First-principles data

N on O's site in amorphous InGaZnO4 of low density (5.53 g/cm³); HSE06 (relaxed in HSE06) (remark: a learned potential made the glass; not checked against measurements, and a related check on crystals missed; the sites that gave a value needn't be typical); σ(ΔE_rxn) over sites for filling V_O from ½N₂ (q = 0 → -1, EF = EC) 0.62 eV; σ(ΔE_rxn) over sites for filling V_O from ½N₂ (q = +2 → -1, EF = EC) 0.82 eV
isolated neutral Na–Lu atom pair, lowest-energy state found, separate α and β spatial orbitals; scalar-relativistic LDA (remark: unlike r2SCAN's); N↑ − N↓ at 0.8 Å separation 2; N↑ − N↓ at 0.9 Å separation 2; N↑ − N↓ at 1 Å separation 2; N↑ − N↓ at 1.1 Å separation 2; N↑ − N↓ at 1.2 Å separation 2; N↑ − N↓ at 1.3 Å separation 2